At the r2SCAN+rVV10 level, Sc9O5Te5 [P4/n, tetragonal] shows an E_form of -2.35 eV per atom.
According to DFT (PBEsol), the (201) surface plane of ZrTi3N4 [Cmmm, orthorhombic] has an E_surf of 1.47 J/m².
At the r2SCAN+rVV10 level, K5CuO2S [P4/mmm, tetragonal] shows an E_form of -1.23 eV per atom.
At the r2SCAN+rVV10 level, La5Te7 [P-1] shows a ρ_calc of 5.60 g/cc, an energy relative to competing phases of 80 meV atom⁻¹, a cohesive energy per atom of 5.02 eV per atom and a density of states at the Fermi level of 0.34 per eV per atom.
According to r2SCAN meta-GGA, a neutral La vacancy defect in KLa2NbO6 [C2/m, monoclinic] has a change in total supercell magnetisation on introducing a vacancy of 1 μB.
According to r2SCAN meta-GGA, an interstitial Ni atom in Nb14S5 [Pnma, orthorhombic] has a binding energy E_b of one inserted Ni atom of -1.22 eV, a relaxation volume of one Ni interstitial of 10.3 Å³ and a net cell magnetic moment change ΔM for one added Ni atom of 0.00 μB.
According to DD-r2SCANH with spin-orbit coupling, InB3O6 [R3] has a calculated band gap E_g of 4.88 eV.
At the r2SCAN meta-GGA level, Sc4AgAlSi4 [P4/m, tetragonal] shows a bulk modulus K of 105 GPa.
At the r2SCAN+rVV10 level, Ba3Ti3O8 [C2/m, monoclinic] (remark: the magnetic order is undecided) shows a magnetic moment per atom of 0.14 Bohr magnetons per atom.
At the r2SCAN meta-GGA level, the (10-17) surface plane of Nd2Ru3Pd [R-3m, rhombohedral] shows a work function Φ of 3.24 eV.
According to DFT (PBEsol), Fe8Ni [I4/mmm] has a bulk modulus K of 180 GPa.
At the a learned potential, on slabs that it relaxed and DFT didn't level, Ca2SnO4 [Pbam, orthorhombic] shows a ⟨γ⟩_Wulff (MLIP-relaxed slabs, not DFT-relaxed) of 1.28 J/m², a relative area of the predominant {hkl} family on the equilibrium crystal shape (ECS), from MLIP-optimized slabs without DFT reoptimization of 39 %, a flatness of the equilibrium crystal shape from slabs relaxed with a machine-learning potential rather than DFT of 1.054, an equilibrium morphology elongation (slabs optimised with an ML potential, not with DFT) of 1.45 and a sphericity Ψ of the Wulff construction from slabs optimized with a machine-learned interatomic potential and not with DFT of 0.90.
According to r2SCAN meta-GGA, FeTi2O5 [C2/c, monoclinic] has a site magnetic moment (max.) of 3.50 μB, a saturation magnetization of 0.00 T and an energy by which FM order is favored over the best competing order of -25 meV per magnetic atom.
At the r2SCAN meta-GGA level, the (010) surface of CaPtZn2 [Cmcm] shows an E_surf of 0.75 J/m².
At the a hydrogen-like model (on r2SCAN's band mass) level, a substitutional Al impurity at the Cd site in CdZn2S3 [Cc, monoclinic] (remark: a hydrogen-like estimate) shows an E_C − E_D (HSE06) of 0.03 eV and a deepest defect level from the nearest band edge (HSE06) of 0.03 eV.
At the r2SCAN+rVV10 level, the (11-20) surface plane of RhTe [P63/mmc, hexagonal] shows a work function Φ of 4.66 eV.
According to r2SCAN+rVV10, cubic spinel ZnIn2O4 has a ρ_calc of 6.77 g/cc, an energy relative to competing phases of 32 meV atom⁻¹ and a cohesive energy per atom of 4.43 eV per atom.
According to r2SCAN meta-GGA, an interstitial F atom in NiRuS4 [P21/c, monoclinic] has a binding energy E_b of one inserted F atom of -0.68 eV, a relaxation volume of one F interstitial of 13.1 Å³ and a net cell magnetic moment change ΔM for one added F atom of 1 μB.
At the r2SCAN meta-GGA level, CoAl6Pb2 [P-62m, hexagonal] shows a magnetic moment per atom of 0.00 Bohr magnetons per atom.
At the r2SCAN+rVV10 level, the (11-1) surface plane of Tm5Te8 [C2/m, monoclinic] shows an E_surf of 0.48 J/m².
According to r2SCAN meta-GGA, CaPd4P3 [Pnma, orthorhombic] has a magnetic moment per atom of 0.00 Bohr magnetons per atom.
According to r2SCAN meta-GGA, the (11-20) surface plane of Bi6WO12 [R-3, rhombohedral] has a H adsorption energy at an anion site of 0.65 eV.
According to r2SCAN meta-GGA, ZnSn2O5 [Cmcm, orthorhombic] has a bulk modulus K of 160 GPa.
At the the study of a defect (r2SCAN, against HSE06's band edges) level, a substitutional Ge impurity at the P site in CdZnSi2P4 [I-4, tetragonal] shows a formation energy of the defect with the Fermi level at mid-gap, under growth conditions that favour it of 1.16 eV.
According to r2SCAN+rVV10, LaBiSe [P4/nmm] has a mean atomic volume of 29.3 A^3/atom.
At the r2SCAN meta-GGA level, the (112) surface of Hf2Ni2Si3 [Cmcm] (no spin) shows an E_surf of 1.62 J/m².
At the r2SCAN+rVV10 level, Li3CuO3 [P42/mnm, tetragonal] shows an E_form of -1.65 eV per atom.
At the r2SCAN+rVV10 level, Cu2In2TeS3 [C2, monoclinic] shows a shear modulus μ of 25 GPa and a Young's modulus E of 67 GPa.
At the r2SCAN meta-GGA level, the (100) surface plane of Y4As3S [I4/mmm, tetragonal] shows an E_surf of 0.71 J/m².
According to r2SCAN+rVV10, Ba3Sn2 [P43212, tetragonal] has a bulk modulus K of 29 GPa.
At the r2SCAN meta-GGA level, alpha-Pa shows a ρ_calc of 15.67 g/cc, an energy relative to competing phases of 1 meV atom⁻¹, a cohesive energy per atom of 6.37 eV per atom and a density of states at the Fermi level of 2.16 per eV per atom. In experiments on it, the density is 15.37 g/cm³ (body-centred tetragonal, 293 K, X-ray) and the cohesive energy is 571 kJ/mol (298 K, enthalpy of sublimation).
At the RPBE level, the (301) surface plane of Ni8Si [I4/mmm, tetragonal] shows a ΔE_O (RPBE) of 0.203 eV.